First-principles data

Q: What does DFT-HSE06 give for GaSb3N3As in P3m1 (remark: doubtful: this method may have relaxed the cell to another structure than the given one)?
A: The calculated minimum vertical band gap is 0.824 eV and the harmonic mean of the directional hole effective masses is 0.620 m_e.